When zinc tin arsenide (100) (I-42d) with a zirconium silicon selenide (001) (P4/nmm) overlayer is calculated with r2SCAN+rVV10 with HSE06 band edges (remark: this method failed a lab check: a barrier's change between two metals on one substrate), the electron barrier height is -0.0650 eV and the hole barrier height is 0.708 eV.